Task: estimate the HSE06-D3(BJ)//r2SCAN+rVV10 result for the etch step HBr(g) → Br (on 1 Ti) + H (on 1 O) (HBr splitting its H-Br bond, starting over Ti and O) on clean anatase TiO$_2$ (101) slab (surface area of 1.16 nm² per cell) (remark: not checked against measurements).
Answer: adsorption energy before reaction (negative if bound) -0.48 eV and reaction energy (from the separated reactants to the product) -1.19 eV

Task: estimate the PBEsol on HSE06 geometries result for the point defect $\mathrm{Mg_{In}}$ in cubic In$_2$O$_3$ (charge +1, spin 1, on the In site with 6 O at a mean 2.19 Å, about C1 symmetry, nucleus: In with 6 O at 2.12 to 2.32 Å, 4.28 Å from the atom with the most spin) (remark: a lower, rearranged state exists).
Answer: quadrupole coupling eQVzz/h of ¹¹⁵In -111 MHz and net spin on the atom (in its Voronoi cell) 0.003 electrons

Task: estimate the PBE0-D3(BJ)//ωB97X-D3(BJ) result for the gas-phase ion-pair formation e⁻ + SiCl(NMe2)3 → SiCl(NMe2)2⁺ + NMe2⁻ + e⁻ (remark: not checked against measurements).
Answer: thermochemical threshold energy at 0 K 9.45 eV

Q: What does r2SCAN+rVV10 give for the reaction O-H* + GaMe3 → O-GaMe2* + CH4 (first ligand exchange) on 2×1-reconstructed Si(100) with OH and H sharing each dimer and no alternation of the OH side along the row (A = 1.18 nm² per surface cell)?
A: The zero-point correction to the activation barrier (from the adsorbed state) is -0.10 eV, the zero-point correction to the transition-state energy (relative to the separated reactants) is -0.05 eV, the zero-point correction to the adsorption energy before reaction is 0.05 eV and the zero-point correction to the reaction energy (from the separated reactants to the separated products) is 0.03 eV.

Q: What does RPBE//rev-vdW-DF2 give for an adsorbed layer of NH$_3$ on Al-terminated Al$_3$Ti(110) (in-plane cell area 1.4 nm²) (remark: not checked against measurements)?
A: The mean adsorption energy per adsorbate (negative if bound) (0.7 per nm²) is -0.51 eV, the mean adsorption energy per adsorbate (negative if bound) (2.9 per nm²) is -0.35 eV and the mean adsorption energy per adsorbate (negative if bound) (4.3 per nm²) is -0.26 eV.

Q: What does PBEsol + transition-state theory with r2SCAN vibrations give for interstitial Ti in Ti5Si3 (P63/mcm) (remark: the same calculation in r2SCAN missed its lab check on diffusion in compounds; its lowest form is Ti on Si's site plus Si interstitial; a lower path may exist)?
A: The log10 of the defect's own diffusion coefficient in cm²/s at 300 °C (in the basal plane) is -23.5.

Task: estimate the PBE0-D3(BJ)//ωB97X-D3(BJ) result for the gas-phase ion-pair formation e⁻ + TiCl2(OtBu) → TiCl(OtBu)⁺ + Cl⁻ + e⁻ (remark: not checked against measurements).
Answer: thermochemical threshold energy at 0 K 8.11 eV

Task: estimate the a collision-limit estimate on CCSD(T)//PBE0-D3(BJ) result for the gas-phase reaction Zn(CH2tBu)Cl → ZnCl + CH2tBu (remark: not checked against measurements).
Answer: log10 of an upper bound on the high-pressure rate constant in s⁻¹ (200 °C) -16.4, log10 of an upper bound on the high-pressure rate constant in s⁻¹ (300 °C) -10.2 and log10 of an upper bound on the high-pressure rate constant in s⁻¹ (400 °C) -5.8

Task: estimate the B2GP-PLYP-D3(BJ)//ωB97X-D3(BJ) result for the gas-phase dissociative electron attachment e⁻ + Ni(O2CH)2 → Ni(O2CH) + O2CH⁻ (remark: not checked against measurements; a ground state's spin is unsure).
Answer: thermochemical threshold energy at 0 K 0.30 eV

Q: What does HSE06 on r2SCAN+rVV10 geometries give for a slab model of the tetragonal ZrO$_2$ (001) surface (P42/nmc, free-standing, 6 cation layers) (Miller indices referred to a 3.6 × 3.6 × 5.2 Å cell, 2 H$_2$O adsorbed per 26 Å² surface cell on each side) (remark: not checked against measurements)?
A: The energy of the crystal that it was cut from relative to the bulk monoclinic (P21/c) phase is 95.3 meV per cation.

Task: estimate the HSE06 on r2SCAN+rVV10 geometries result for rutile TiO2 ((100) film strained 50% of the way to the lattice of RhO2, space group Pnn2) (remark: not checked against measurements).
Answer: calculated band gap 3.42 eV

Task: estimate the rev-vdW-DF2 result for N2H4 adsorbed on N/Ti-terminated TiN(100).
Answer: shortest bond from adsorbate N to surface Ti 2.42 Å, N-H bond length within the adsorbate 1.03 Å and N-N bond length within the adsorbate 1.45 Å

Q: What does LAK + Boltzmann transport with a constant mean free path give for filled skutterudite BaRu$_4$Sb$_{12}$ (geometry optimized at the r²SCAN level) (remark: the same calculation in r2SCAN missed its lab check; the mean Hall coefficient's sign depends on the scattering that is assumed)?
A: The ordinary weak-field Hall coefficient at 295 K (negative if electron-like) is 7.97 ×10⁻¹⁰ m³/C.

Q: What does r2SCAN + a Boltzmann size-effect model give for tetragonal TaNi$_3$ (monocrystalline with (101) top facet, current flow in the plane of that facet and normal to [010], zero surface specularity) (remark: not checked against measurements; its bulk resistivity comes from a calculation that missed its lab check)?
A: The thin-film resistivity at 295 K (5 nm thick) is 23.5 μΩ cm, the thin-film resistivity at 295 K (10 nm thick) is 17.5 μΩ cm and the thin-film resistivity at 295 K (20 nm thick) is 14.2 μΩ cm.

Task: estimate the HSE06 result for Zr$_5$Ge$_3$ (No. 193) (geometry optimized at the r²SCAN level).
Answer: product ρλ of resistivity and mean free path (constant mean free path, along a) 32.7 ×10⁻¹⁶ Ω m², product ρλ of resistivity and mean free path (constant mean free path, along c) 19.5 ×10⁻¹⁶ Ω m² and product ρλ of resistivity and mean free path (constant mean free path, from the conductivity's mean over directions) 26.7 ×10⁻¹⁶ Ω m²

Task: estimate the r2SCAN result for the point defect $\mathrm{Si_{Al}}$ in α-Al$_2$O$_3$ (in the q = +1 charge state) (remark: such values missed their lab check).
Answer: initial-state O 1s binding-energy shift from the perfect crystal (mean over 3 atoms 1.8 Å from the defect's centre) 0.95 eV, initial-state O 1s binding-energy shift from the perfect crystal (mean over 3 atoms 1.9 Å from the defect's centre) 0.94 eV and initial-state O 1s binding-energy shift from the perfect crystal (mean over 3 atoms 3.2 Å from the defect's centre) 0.40 eV